DFT results

| compound | symmetry | system | experiment | functional | calculated energy band gap [eV] |
|---|---|---|---|---|---|
| Ru₅Pt₃ | #187 | +2.4% biaxial strain in the (0001) plane, other dimensions held | - | optB88-vdW | 0.00 |
| InScAl2N4 | P3m1 | - | - | HSE06 | 2.72 |
| B₂PN | #115 | -2.4% biaxial strain in the (001) plane | - | HSE06 | 1.39 |
| TiVSiGe | #6 | -1.6% biaxial strain in the (010) plane | - | LDA | 0.00 |
| HfZr₂TiO₈ | #21 | -3% biaxial strain in the (001) plane | - | HSE06 | 4.46 |
| rocksalt sodium fluoride | #225 | +2% uniaxial strain along [110] | unstrained NaF (NaCl structure, Fm-3m): band gap 11.6 eV | PBE0@PBE | 8.94 |
| Mg4As2O9 | P-3c1 | - | - | HSE06+D3(BJ) | 4.90 |
| In4N2PAs | Pm | - | - | revTPSS | 0.00 |
| CdZnSn₂O₆ | #146 | - | - | PBE0@PBE | 3.38 |
| Rb3K3Ag2O2 | P-4m2 | - | - | PBE0 | 1.78 |
| Mg₃CdO₄ | #12 | - | - | PBEsol | 2.33 |
| GeSi2O6 | C2 | - | - | GW (G0W0@PBE) | 7.83 |
| LiCuBr₂ | #115 | +1.5% biaxial strain in the (001) plane, other dimensions held | - | PBE+D3(BJ) | 1.80 |
| Ga₄TeSe₃ | #156 | +0.5% biaxial strain in the (0001) plane | - | HSE06@PBE | 0.97 |
| CdSnCl₄ | #12 | on the lattice of PbSnCl4 | - | WC | 2.79 |
| rhombohedral tungsten disulphide | - | -0.75% biaxial strain in the (0001) plane | unstrained WS2 (3R, R3m): optical gap 2.07 eV | HSE06@PBE | 1.37 |